DFT results

BiTeI (space group R3m) by r2SCAN+rVV10 => density 6.60 g/cm³, formation energy ΔEcp relative to the most competing phases -28 meV/atom, crystal binding energy relative to isolated atoms 2.58 eV atom⁻¹; vs observed: BiTeI (P3m1): density 6.91 g/cm³ (experimental density)
HfTaBe4C4 (space group P-3m1) by r2SCAN => E_f -0.51 eV atom⁻¹
ZrNiGe (space group P63mc) by r2SCAN => compression modulus 150 GPa
KLiGeF6 (space group R3) by HSEsol => atomic volume 14.6 Å3/atom